Simulation summary

hexagonal GdScZn₄ (space group P6/mmm, hexagonal) by r2SCAN => unscreened plasma frequency 4.40 eV, rms band velocity at the Fermi level 5.10 ×10⁵ m/s, ρ·λ 13.9 ×10⁻¹⁶ Ω m², min. plasma freq. 3.93 eV, highest plasma frequency ωp in any direction 4.61 eV, product of resistivity and electron mean free path along the most favourable axis 13.3 ×10⁻¹⁶ Ω m²
Li4Pd3 (space group I4/mmm) by r2SCAN => real part of the dielectric function at 633 nm -6.7, imaginary part of the relative permittivity at 633 nm 9.7
triclinic C₁₅H₁₃Cl₃LuN₃O (space group P1̄, triclinic) by r²SCAN+rVV10 => ΔE_hull 193 meV atom⁻¹, cohesive energy 5.16 eV/atom, mass density 2.24 g cm⁻³
monoclinic Tl₃BSeS₂ (space group P2₁/m, monoclinic) by r²SCAN+rVV10 => ΔE_hull 28 meV atom⁻¹, cohesive energy 3.65 eV/atom, mass density 7.15 g cm⁻³, DFT+SOC formation energy -0.413 eV/atom